First-principles data

clean TiN(100) surface, C atom (bonded to 3 H and Si; one of 2 alike) of intact adsorbed SiMe2(NMe2)2, θ = 0.86 nm⁻² by r²SCAN on r²SCAN+rVV10 geometries -> ground-state partial charge on C from Bader analysis -0.75 e
silanol-terminated SiO2 (α-cristobalite, (101) face) with 4.9 single ≡Si–OH sites per nm², C atom (in C2H7O2Si; bonded to 3 H and Si; one of 2 alike) of the adsorbed product of the step O-SiMe2(NMe2)* + H2O2 → O-SiMe2(OOH)* + HNMe2 (earlier: SiMe2(NMe2)2 binds at O-H and loses NMe2 as HNMe2), θ = 0.61 nm⁻² by r²SCAN on r²SCAN+rVV10 geometries (remark: the product may have lower forms) -> ground-state partial charge on C from Bader analysis -0.78 e, Bader charge on C in the core-hole state, including the charge of the hole -1.41 e, extra electrons in the adsorbate's Bader volumes with the core hole relative to the ground state (overestimate of charge transfer) 0.07, CLS_max − CLS_min for C 1s over like atoms (initial state) 0.15 eV
tungstenite (tungsten disulfide) in No. 194, C–vacancy defect pair (C_S–V_S), 2H polytype, at the measured lattice, charge 0, atom: C with 3 W at 1.97 Å, part of the defect by r2SCAN meta-GGA -> ground-state q_Bader(C) -1.24 e
(0001) face of beta-Si3N4 bearing 6.0 NH2 and 6.0 NH species per square nanometre, C atom (bonded to 2 H, O and C; one of 4 alike) of intact adsorbed Hf(OEt)4, θ = 0.67 nm⁻² by r²SCAN on r²SCAN+rVV10 geometries -> ground-state partial charge on C from Bader analysis 0.56 e, Bader charge on C in the core-hole state, including the charge of the hole -0.56 e, extra electrons in the adsorbate's Bader volumes with the core hole relative to the ground state (overestimate of charge transfer) 0.07, CLS_max − CLS_min for C 1s over like atoms (initial state) 0.22 eV
gaseous tris(dimethylamino)(methyl)silane (SiMe(NMe2)3), C atom (bonded to 3 H and N; one of 6 alike), isolated, in vacuum by r²SCAN on r²SCAN+rVV10 geometries -> ground-state partial charge on C from Bader analysis 0.40 e, Bader charge on C in the core-hole state, including the charge of the hole -0.73 e
bare C54-phase TiSi2(001), C atom (bonded to 3 H and C; 2.9 Å above the adsorbate-free surface's top heavy atom) of intact adsorbed acetone, θ = 0.64 nm⁻² by r²SCAN on r²SCAN+rVV10 geometries (remark: the thin slab distorts; the surface is metastable, as it has a lower form) -> ground-state partial charge on C from Bader analysis 0.00 e, Bader charge on C in the core-hole state, including the charge of the hole -1.12 e, extra electrons in the adsorbate's Bader volumes with the core hole relative to the ground state (overestimate of charge transfer) 0.39
Ir(111), with a quarter layer of O in fcc hollows (2×2), C atom (in CO; bonded to O, and to Ir of the surface) of reacted CoCp(CO)2 (split into C6H5CoO (on Ir) and CO (on Ir)), coverage 0.98 per nm² by r²SCAN on r²SCAN+rVV10 geometries (remark: other products may be lower) -> ground-state partial charge on C from Bader analysis 1.00 e, Bader charge on C in the core-hole state, including the charge of the hole 0.31 e, extra electrons in the adsorbate's Bader volumes with the core hole relative to the ground state (overestimate of charge transfer) 1.13
hydroxylated monoclinic HfO2(-111) surface (2.3 terminal OH/nm², 2.3 bridging OH/nm²), C atom (in C3H5O2; bonded to 2 O and C) of reacted EtCOOH (split into C3H5O2 (on Hf) and H (on O)), θ = 0.76 nm⁻² by r²SCAN on r²SCAN+rVV10 geometries (remark: other products may be lower) -> ground-state partial charge on C from Bader analysis 1.64 e
hydroxyl-terminated hexagonal La2O3(0001) with a surface OH density of 10.0 nm⁻², C atom (in C4H12HfN2; bonded to 3 H and N; one of 4 alike) of the adsorbed product of the step O-H* + O-Hf(NMe2)3* → (O)2Hf(NMe2)2* + HNMe2 (earlier: Hf(NMe2)4 binds at O-H and loses NMe2 as HNMe2), θ = 0.83 nm⁻² by r²SCAN on r²SCAN+rVV10 geometries (remark: one of several forms of this termination; the surface is metastable, as it has a lower form; the product may have lower forms) -> ground-state partial charge on C from Bader analysis 0.47 e, CLS_max − CLS_min for C 1s over like atoms (initial state) 0.18 eV
Pd in Fm-3m, interstitial C, most stable site, C next to 6 Pd by r2SCAN meta-GGA (remark: run without spin, though r2SCAN would give the crystal moments) -> Bader charge on C -0.33 e, Bader atomic volume of carbon 6.4 Å^3
pristine CoSi2(111) terminated by a complete Si–Co–Si triple layer, C atom (in C6H16NSi; bonded to H, N and 2 C; one of 2 alike) of reacted SiH3(NiPr2) (split into C6H16NSi (on Co and Si) and H (on Co and Si)), θ = 0.91 nm⁻² by r²SCAN on r²SCAN+rVV10 geometries (remark: other products may be lower) -> ground-state partial charge on C from Bader analysis 0.30 e, Bader charge on C in the core-hole state, including the charge of the hole -0.74 e, extra electrons in the adsorbate's Bader volumes with the core hole relative to the ground state (overestimate of charge transfer) 0.45
OH-terminated amorphous InGaZnO4 (6.9 OH nm⁻²), C atom (bonded to H and 2 C; one of 3 alike) of intact adsorbed MgCp2, θ = 0.86 nm⁻² by r²SCAN on r²SCAN+rVV10 geometries (remark: one small patch, and a learned potential made the glass; the surface is metastable, as it has a lower form; partly dissociated, with a bond stretched by over 18%; a bond of the surface opens) -> ground-state partial charge on C from Bader analysis -0.14 e, Bader charge on C in the core-hole state, including the charge of the hole -1.25 e, extra electrons in the adsorbate's Bader volumes with the core hole relative to the ground state (overestimate of charge transfer) 0.21, CLS_max − CLS_min for C 1s over like atoms (initial state) 0.29 eV
bare (100)-oriented germanium surface with asymmetric dimers in a primitive (2×2) pattern, C atom (bonded to H and 2 C; one of 5 alike) of intact adsorbed aniline, θ = 0.78 nm⁻² by r²SCAN on r²SCAN+rVV10 geometries (remark: less sure, as electrons probably drifted into a level that the hole pulls down) -> Bader charge on C in the core-hole state, including the charge of the hole -1.25 e, extra electrons in the adsorbate's Bader volumes with the core hole relative to the ground state (overestimate of charge transfer) 0.24
OH-terminated amorphous Al2O3 (7.2 OH nm⁻²), C atom (bonded to H and 2 C) of intact adsorbed acetylacetone (enol), θ = 0.90 nm⁻² by r²SCAN on r²SCAN+rVV10 geometries (remark: one small patch, and a learned potential made the glass; the surface is metastable, as it has a lower form) -> ground-state partial charge on C from Bader analysis 0.12 e, Bader charge on C in the core-hole state, including the charge of the hole -1.26 e, extra electrons in the adsorbate's Bader volumes with the core hole relative to the ground state (overestimate of charge transfer) 0.10
bare (010) surface of NiSi (space group Pnma, b < a and b < c), C atom (in CH3Cl2Si; bonded to 3 H and Si) of reacted SiMeCl3 (split into CH3Cl2Si (on Ni and Si) and Cl (on Si)), θ = 0.89 nm⁻² by r²SCAN on r²SCAN+rVV10 geometries (remark: the thin slab distorts; the surface is metastable, as it has a lower form; other products may be lower) -> ground-state partial charge on C from Bader analysis -0.85 e, Bader charge on C in the core-hole state, including the charge of the hole -1.42 e, extra electrons in the adsorbate's Bader volumes with the core hole relative to the ground state (overestimate of charge transfer) 0.62
clean (0001) surface of ruthenium, C atom (in C12H10Mo; bonded to 2 C and Mo, and to 2 Ru of the surface; one of 2 alike) of reacted Mo(C6H6)2 (split into C12H10Mo (on Ru) and 2 × H (on Ru)), θ = 0.99 nm⁻² by r²SCAN on r²SCAN+rVV10 geometries (remark: other products may be lower) -> ground-state partial charge on C from Bader analysis -0.28 e, Bader charge on C in the core-hole state, including the charge of the hole -1.19 e, extra electrons in the adsorbate's Bader volumes with the core hole relative to the ground state (overestimate of charge transfer) 1.00, CLS_max − CLS_min for C 1s over like atoms (initial state) 0.07 eV
clean c-TaN(100) with a distorted structure, C atom (in C3H10NSi; bonded to 3 H and Si; one of 2 alike) of reacted SiMe3(NHSiMe3) (split into C3H10NSi (on Ta) and C3H9Si (on Ta)), θ = 0.65 nm⁻² by r²SCAN on r²SCAN+rVV10 geometries (remark: the thin slab distorts; the surface is metastable, as it has a lower form; other products may be lower; the hole is probably overscreened in this small cell; a charge-transfer final state, so the main line may lie higher) -> Bader charge on C in the core-hole state, including the charge of the hole -1.42 e, extra electrons in the adsorbate's Bader volumes with the core hole relative to the ground state (overestimate of charge transfer) 0.55
gaseous tris(acetylacetonato)iridium (Ir(acac)3), C atom (bonded to O and 2 C; one of 6 alike), isolated, in vacuum by r²SCAN on r²SCAN+rVV10 geometries -> ground-state partial charge on C from Bader analysis 0.73 e, Bader charge on C in the core-hole state, including the charge of the hole -0.40 e
bare Cu(111), C atom (bonded to 3 H and Si; one of 3 alike) of intact adsorbed SiHMe3, coverage 1.14 per nm² by r²SCAN on r²SCAN+rVV10 geometries (remark: the hole is probably overscreened in this small cell) -> Bader charge on C in the core-hole state, including the charge of the hole -1.41 e, extra electrons in the adsorbate's Bader volumes with the core hole relative to the ground state (overestimate of charge transfer) 0.35
clean RuAl(110) surface, C atom (bonded to 3 H and C; one of 2 alike) of intact adsorbed ZnEt2, θ = 1.00 nm⁻² by r²SCAN on r²SCAN+rVV10 geometries (remark: at best metastable, as a reacted form is lower) -> ground-state partial charge on C from Bader analysis 0.02 e, Bader charge on C in the core-hole state, including the charge of the hole -1.05 e, extra electrons in the adsorbate's Bader volumes with the core hole relative to the ground state (overestimate of charge transfer) 0.51
Mo(110) surface with a 1/2 ML (2×1) oxygen overlayer in threefold sites, C atom (in C5H7O2; bonded to O and 2 C; one of 2 alike) of reacted acetylacetone (enol) (split into C5H7O2 (on Mo) and H (on Mo)), θ = 0.89 nm⁻² by r²SCAN on r²SCAN+rVV10 geometries (remark: other products may be lower) -> ground-state partial charge on C from Bader analysis 0.63 e, Bader charge on C in the core-hole state, including the charge of the hole -0.53 e, extra electrons in the adsorbate's Bader volumes with the core hole relative to the ground state (overestimate of charge transfer) 1.13
AlSb (aluminum antimonide) in No. 216, C_Al at the (111) intrinsic stacking fault, in the q = +1 charge state by r²SCAN (VASP) -> net atomic charge of C from Bader analysis, site nearest the fault plane -1.0 e, d_min(C–Sb) at the site closest to the fault plane 2.317 angstrom, distance of the C atom from its nominal position when occupying the site nearest the fault plane 0.02 angstrom, QTAIM charge of C at a site remote from the fault -1.0 e, shortest nearest-neighbour distance d(C–Sb) at a site remote from the fault 2.323 angstrom, off-site shift Δr(C) at a site remote from the fault 0.00 angstrom
clean (111) surface of rhodium, C atom (bonded to O and Co, and to Rh of the surface; one of 2 alike) of intact adsorbed dicobalt hexacarbonyl tert-butylacetylene, θ = 1.01 nm⁻² by r²SCAN on r²SCAN+rVV10 geometries (remark: at best metastable, as a reacted form is lower) -> ground-state partial charge on C from Bader analysis 0.77 e, Bader charge on C in the core-hole state, including the charge of the hole 0.07 e, extra electrons in the adsorbate's Bader volumes with the core hole relative to the ground state (overestimate of charge transfer) 1.07
gaseous methylaluminium (AlMe), C atom (bonded to 3 H and Al), isolated, in vacuum by r²SCAN on r²SCAN+rVV10 geometries -> ground-state partial charge on C from Bader analysis -0.76 e, Bader charge on C in the core-hole state, including the charge of the hole -1.38 e
gaseous isopropoxodimethylindium (InMe2(OiPr)), C atom (bonded to 3 H and C; one of 2 alike), isolated, in vacuum by r²SCAN on r²SCAN+rVV10 geometries -> ground-state partial charge on C from Bader analysis 0.05 e, Bader charge on C in the core-hole state, including the charge of the hole -1.10 e, CLS_max − CLS_min for C 1s over like atoms (initial state) 0.21 eV
Si(100)-(2×1), with one Cl on each dimer atom, C atom (in C2H4O; bonded to 3 H and C) of reacted MeCHO (inserted into a surface Si-Si bond), coverage 0.85 per nm² by r²SCAN on r²SCAN+rVV10 geometries (remark: other products may be lower) -> ground-state partial charge on C from Bader analysis 0.03 e, Bader charge on C in the core-hole state, including the charge of the hole -1.11 e, extra electrons in the adsorbate's Bader volumes with the core hole relative to the ground state (overestimate of charge transfer) 0.23
bare Co(0001), C atom (in C6H18N3Si; bonded to 3 H and N; one of 6 alike) of reacted SiH(NMe2)3 (split into C6H18N3Si (on Co) and H (on Co)), coverage 1.19 per nm² by r²SCAN on r²SCAN+rVV10 geometries (remark: other products may be lower) -> ground-state partial charge on C from Bader analysis 0.42 e, CLS_max − CLS_min for C 1s over like atoms (initial state) 0.37 eV
clean AlN(10-10) surface, C atom (bonded to H, 2 C and Mg; one of 4 alike) of intact adsorbed MgCp2, θ = 1.08 nm⁻² by r²SCAN on r²SCAN+rVV10 geometries (remark: partly dissociated, with a bond stretched by over 18%) -> ground-state partial charge on C from Bader analysis -0.21 e, Bader charge on C in the core-hole state, including the charge of the hole -1.29 e, extra electrons in the adsorbate's Bader volumes with the core hole relative to the ground state (overestimate of charge transfer) 0.20, CLS_max − CLS_min for C 1s over like atoms (initial state) 0.17 eV